SnHgS2 (space group R3m) by rev-vdW-DF2 => formation enthalpy -0.27 eV/atom
WNi (space group P4/mmm) by PBEsol => formation enthalpy 0.05 eV/atom
SnSi7Ge7C (space group R3m) by LDA => formation enthalpy 0.15 eV/atom
ZrTiSi4 (space group C2/m) by SevenNet-0 (machine-learned potential) => formation enthalpy -0.61 eV/atom